compound & space group & system & theory & remark & result \\
\hline
Y$_3$Sc$_2$B$_3$N$_8$ & Pm, No. 6 & - & DFT (LDA) & doubtful & harmonic mean of the directional hole effective masses 1.253 m_e \\
TiSi2O6 & C222 & on the lattice of SnSi2O6 & DFT-PBE & - & harmonic mean of the directional hole effective masses 2.268 m_e \\
CdZnS2 & R3m & - & DFT-PBE & - & harmonic mean of the directional hole effective masses 0.343 m_e \\
Al$_6$InSb$_7$ & R3m, No. 160 & - & DFT-PBE & - & harmonic mean of the directional hole effective masses 0.176 m_e \\
I2O5 & P21/c & +1.5% biaxial strain in the (010) plane & vdW-DF-C09 & - & harmonic mean of the directional hole effective masses 4.481 m_e \\
GeSe & - & sheet, -1.6% in-plane uniaxial strain perpendicular to the shortest lattice vector & LAK & doubtful & harmonic mean of the directional hole effective masses 1.555 m_e \\
In$_2$AlGa$_3$N$_6$ & P31m, No. 157 & ε_[1-100] = -3%, uniaxial & PW91 & - & harmonic mean of the directional hole effective masses 0.383 m_e \\
hexagonal Na$_3$Sb & P6$_3$/mmc, No. 194 & (0001) biaxial strain, ε = +0.75% & DFT-PBEsol & - & harmonic mean of the directional hole effective masses 0.180 m_e; E(ε) − E(0) 0.103 meV per atom; mean in-plane stress σ$_∥$ (positive = tensile) 0.427 GPa \\